Computed values

At the r2SCAN+rVV10 level, a ferroelectric o-phase (Pca21) Hf₀.₅Zr₀.₅O₂ (001) layer between two grounded O-terminated IrO₂ (100) contacts (8 cation planes thick, ordered alloy, rutile IrO2 strained to fit the film, abrupt single-domain model, polarization counted from cubic fluorite, with 1/2 O removed for each outermost cation at its top interface, polarized away from the top interface, at the interface that the polarization points toward) (remark: not checked against measurements; the film reconstructed here) shows an area-normalised count of contacts from film oxygen to electrode iridium of 7.6 per nm², a minimum d(O–Ir) across the interface (film O, electrode Ir) of 1.91 Å, an average O(film)–Ir(electrode) contact distance of 2.03 Å, an area-normalised count of contacts from film hafnium to electrode oxygen of 5.0 per nm², a minimum d(Hf–O) across the interface (film Hf, electrode O) of 2.02 Å and an average Hf(film)–O(electrode) contact distance of 2.11 Å.